DFT results

Within r²SCAN, Ag1 Au1 Pd2 (space group R3m) is found to have a small-sphere absorption in water over the 400–700 nm range of 21 μm²/μm³ and a small-sphere absorption in water over the 700–1350 nm range of 3.8 μm²/μm³.
Within r²SCAN, C1 La2 Sn1 Sr1 (space group P4/mmm) is found to have a small-sphere absorption in water over the 400–700 nm range of 14 μm²/μm³ and a small-sphere absorption in water over the 700–1350 nm range of 6.0 μm²/μm³.